Task: estimate the HSE06+BSE result for AuCsF$_6$ in R-3 (under biaxial strain of -3% in the (10-10) plane).
Answer: binding energy of the first direct exciton 4.267 eV

Task: estimate the HSE06+BSE result for RbY2CsS4 in P-6m2.
Answer: binding energy of the first direct exciton 0.510 eV and BSE refractive index at 589 nm 2.393

Q: What does HSE06+BSE give for SrS$_2$ in I4/mcm?
A: The binding energy of the first direct exciton is 0.464 eV and the BSE refractive index at 589 nm is 2.451.

Task: estimate the G0W0+BSE result for AuRb$_2$Cs$_2$Br$_3$ in Cmmm.
Answer: binding energy of the first direct exciton 1.651 eV, energy of the first bright exciton 4.458 eV and BSE refractive index at 589 nm 1.783

Task: estimate the HSE06+BSE result for AlRbF$_4$ in P4/mmm.
Answer: binding energy of the first direct exciton 1.615 eV, energy of the first bright exciton 8.115 eV and BSE refractive index at 589 nm 1.470

Task: estimate the HSE06+BSE result for Cs$_4$HCl$_2$Br in P2/m.
Answer: binding energy of the first direct exciton 1.350 eV, energy of the first bright exciton 3.087 eV and BSE refractive index at 589 nm 1.849

Q: What does HSE06+BSE give for Cs2LiAg3F6 in C2 (on the lattice of Cs2Na3LiF6)?
A: The binding energy of the first direct exciton is 1.159 eV.

Task: estimate the HSE06+BSE result for LiO in C2/m (under 1.5 GPa).
Answer: binding energy of the first direct exciton 2.801 eV and energy of the first bright exciton 4.357 eV

Task: estimate the HSE06+BSE result for YSbO$_3$ in R3m.
Answer: binding energy of the first direct exciton 0.562 eV, energy of the first bright exciton 4.432 eV and BSE refractive index at 589 nm 2.106

Task: estimate the HSE06+BSE result for NOClF$_4$ in I4cm (under 3 GPa).
Answer: binding energy of the first direct exciton 1.274 eV, energy of the first bright exciton 2.622 eV and BSE refractive index at 589 nm 2.063

Task: estimate the HSE06+BSE result for TaRb$_2$FrO$_4$ in I-42m (under biaxial strain of +2% in the (001) plane).
Answer: binding energy of the first direct exciton 0.751 eV and BSE refractive index at 589 nm 1.778

Q: What does HSE06+BSE give for AlBN$_2$ in Pmc2$_1$ (under biaxial strain of -1% in the (001) plane)?
A: The binding energy of the first direct exciton is 0.450 eV, the energy of the first bright exciton is 5.732 eV and the BSE refractive index at 589 nm is 2.238.

Task: estimate the G0W0+BSE result for elpasolite CuKCs$_2$F$_6$ (-2.4% (111) biaxial strain, out-of-plane dimension fixed).
Answer: binding energy of the first direct exciton 4.897 eV and energy of the first bright exciton 4.821 eV

Task: estimate the HSE06+BSE result for cubic CdF$_2$.
Answer: binding energy of the first direct exciton 0.913 eV and BSE refractive index at 589 nm 1.662
Experimentally, it has a refractive index of 1.56 (C1 (fluorite), at 589 nm).

Task: estimate the HSE06+BSE result for Na2TeF6 in P-31m.
Answer: binding energy of the first direct exciton 1.711 eV, energy of the first bright exciton 3.734 eV and BSE refractive index at 589 nm 1.686

Task: estimate the HSE06+BSE result for MgB$_2$GeO$_6$ in R-3 (+4.5% (11-20) biaxial strain, out-of-plane dimension fixed).
Answer: binding energy of the first direct exciton 0.703 eV, energy of the first bright exciton 5.208 eV and BSE refractive index at 589 nm 1.856

Task: estimate the G0W0+BSE result for CaY2TiO6 in R3 (on the lattice of CaIn2TiO6).
Answer: binding energy of the first direct exciton 1.151 eV, energy of the first bright exciton 5.421 eV and BSE refractive index at 589 nm 2.054

Task: estimate the HSE06+BSE result for double perovskite TaAlSr$_2$O$_6$ in Fm-3m.
Answer: binding energy of the first direct exciton 0.732 eV and BSE refractive index at 589 nm 2.124

Task: estimate the HSE06+BSE result for BiCdRbF$_6$ in P312.
Answer: binding energy of the first direct exciton 1.966 eV, energy of the first bright exciton 4.149 eV and BSE refractive index at 589 nm 1.681

Task: estimate the HSE06+BSE result for PbCaF$_4$ in P4/mmm.
Answer: binding energy of the first direct exciton 1.089 eV, energy of the first bright exciton 4.926 eV and BSE refractive index at 589 nm 1.815

Task: estimate the HSE06+BSE result for CsBi2F7 in Cmmm (-0.75% uniaxial strain along [001]).
Answer: binding energy of the first direct exciton 0.979 eV, energy of the first bright exciton 3.943 eV and BSE refractive index at 589 nm 1.889

Q: What does HSE06+BSE give for HfY$_2$MgO$_6$ in R3?
A: The binding energy of the first direct exciton is 0.762 eV, the energy of the first bright exciton is 5.806 eV and the BSE refractive index at 589 nm is 2.061.

Q: What does HSE06+BSE give for tetragonal AsGaS4 in I-4 (pressure: 3 GPa)?
A: The binding energy of the first direct exciton is 0.417 eV and the BSE refractive index at 589 nm is 2.776.

Task: estimate the HSE06+BSE result for TiO$_2$ in P3$_2$21.
Answer: binding energy of the first direct exciton 1.207 eV, energy of the first bright exciton 3.938 eV and BSE refractive index at 589 nm 2.046
As measured, TiO2 (anatase, I41/amd) has a refractive index of 2.52 (mean index). As measured, TiO2 (rutile, P42/mnm) has an exciton binding energy of 4 meV (1.6 K, approximate, 1s exciton peak below main edge, wavelength-modulated optical absorption).